First-principles data

formula & space group & method & remark & energy of mixing from HfTaV4 and HfNbV4 in the R-3m structure [meV/atom] \\
\hline
Hf2TaNbV8 & R3m & GGA-PBEsol & doubtful: it includes the strain energy of another functional's geometry & 0.426 \\